r2SCAN+U shifted to the HSE06 gap predicts that YW2MoO8 (P2/c) has a calculated absorption onset relative to the band gap of 0.03 eV, an energy at which direct absorption first reaches 10 per micrometre of 2.53 eV, a coefficient of direct absorption for 589 nm light of 4.4 per μm and a limiting efficiency of a 0.5-micrometre-thick solar cell based on the direct absorption spectrum of 29.9 %.
r2SCAN+rVV10 shifted to the HSE06 gap gives C17H14N2O4 (P-1) a long-wavelength refractive index of 1.90, an electronic part of the relative permittivity (εel) of 3.61, a refractive index at 589 nm of 2.00, a birefringence in the long-wavelength limit of 0.705, a birefringence at a wavelength of 589 nm of 0.880 and an energy at which direct absorption first reaches 1 per micrometre of 3.14 eV.
r2SCAN predicts that SrHfGeO5 (C2/c) has an average Bader charge of Sr of 1.66 e, an average Bader charge of Hf of 2.74 e, an average Bader charge of Ge of 2.46 e and an average Bader charge of O of -1.37 e.
r2SCAN+U shifted to the HSE06 gap predicts that MoP4O12 (C2/c) has a calculated absorption onset relative to the band gap of 0.37 eV, an energy at which direct absorption first reaches 10 per micrometre of 3.07 eV, a coefficient of direct absorption for 589 nm light of 0.00 per μm and a limiting efficiency of a 0.5-micrometre-thick solar cell based on the direct absorption spectrum of 8.9 %.
r2SCAN predicts that Ca3CuGe3 (calcium copper germanide) (C2/m) has a volume of 22.2 A^3/atom.
r2SCAN+U gives Li4CrW3O12 (lithium chromium tungsten oxide) (P1) a calculated direct gap Eg^dir of 1.30 eV and a calculated fundamental gap including spin–orbit effects of 1.14 eV.
r2SCAN+rVV10 gives C12H10ClFN2O2 (P-1) a shear modulus of 4.6 GPa, a Young's modulus (Y) of 12.3 GPa, a transverse contraction ratio of 0.33, a ρ_calc of 1.59 g/cm3, a hydrostatic bulk modulus of 11.3 GPa and a universal anisotropy factor AU of 4.5.
r2SCAN predicts that Na3Au(S2O3)2·2H2O (P21/c) has an electron effective mass m* of 7.70 m₀.
r2SCAN predicts that Ti3WCo2 (P4/mmm) has a density of states at the Fermi level with spin-orbit coupling of 0.73 per eV per atom and a SOC-corrected cohesive energy of 5.36 eV per atom.
r2SCAN predicts that Zr3NiIrPtAl3 (P-6) has a principal component of the electric field gradient at the zirconium site of 5.62 ×10²¹ V/m², an asymmetry parameter η of the Zr EFG tensor of 0.01, a size of the Zr NMR quadrupolar coupling CQ of 23.9 MHz, a maximum zirconium nuclear quadrupole resonance (NQR) frequency of 7.17 MHz, a principal component of the electric field gradient at the nickel site of 3.46 ×10²¹ V/m² and an asymmetry parameter η of the Ni EFG tensor of 0.00.
r2SCAN gives Ca2Pt6AlB (calcium platinum aluminum boride) (R-3m) a density of states at the Fermi level of 0.38 per eV per atom.
r2SCAN gives La5Si2Sb (I4/mcm) a shortest Si–Si bond length of 2.60 angstrom, a shortest La–Si bond length of 3.13 angstrom and a shortest La–Sb bond length of 3.42 angstrom.